{"formula": "tetragonal C₄CdHgN₄Se₄", "sg": "I4̄", "xc": "PBEsol", "enthalpy of formation [eV atom⁻¹]": 0.31}
{"formula": "tetragonal BrClLi₂", "sg": "I4̄2d", "xc": "vdW-DF-cx", "enthalpy of formation [eV atom⁻¹]": -1.91}
{"formula": "MgYAu2Hg2", "sg": "P-3m1", "xc": "HSE06", "enthalpy of formation [eV atom⁻¹]": -0.51}
{"formula": "monoclinic ditin trioxide (Sn₂O₃)", "sg": "P2₁/c", "xc": "LDA", "remark": "doubtful: it includes the strain energy of another functional's geometry", "enthalpy of formation [eV atom⁻¹]": -1.77}
{"formula": "orthorhombic AgPSe", "sg": "Pnma", "xc": "HSE06", "remark": "doubtful: it includes the strain energy of another functional's geometry", "enthalpy of formation [eV atom⁻¹]": -0.10}
{"formula": "orthorhombic CdHgSTe", "sg": "Pmm2", "xc": "WC", "enthalpy of formation [eV atom⁻¹]": -0.34}
{"formula": "TiNbZn2", "sg": "P4/mmm", "xc": "PBEsol", "enthalpy of formation [eV atom⁻¹]": -0.18}
{"formula": "orthorhombic GeHgLi₂S₂Te₂", "sg": "Fmm2", "xc": "HSE06", "enthalpy of formation [eV atom⁻¹]": -0.66}
{"formula": "orthorhombic Br₆CsPb₂Rb", "sg": "Pmn2₁", "xc": "r²SCAN-L", "remark": "doubtful: it includes the strain energy of another functional's geometry", "enthalpy of formation [eV atom⁻¹]": -1.56}
{"formula": "InAl2P2As", "sg": "I-4m2", "xc": "PET-OMAD-S (machine-learned potential)", "enthalpy of formation [eV atom⁻¹]": -0.39}
{"formula": "monoclinic La₄N₂Te₃", "sg": "C2/c", "xc": "rev-vdW-DF2", "remark": "doubtful: it includes the strain energy of another functional's geometry", "enthalpy of formation [eV atom⁻¹]": -1.70}
{"formula": "cubic Fe₃GaN", "sg": "Pm3̄m", "xc": "PBEsol", "enthalpy of formation [eV atom⁻¹]": -0.29}